the reaction Al(CH3CH(CH2)CH3)Cl* → Al(CH3CH(CH2)CH3)* + Cl* on Al/Cu-terminated η2-CuAl(001) (axes b < c < a) was studied in harmonic transition-state theory on RPBE//rev-vdW-DF2, where its log10(kf/s⁻¹) at 200 °C equals 9.1, its log10(kf/s⁻¹) at 300 °C equals 9.7, its log10(kf/s⁻¹) at 400 °C equals 10.2 and its log10(k_rev/s⁻¹) at 300 °C, per site at unit coverages equals 9.1.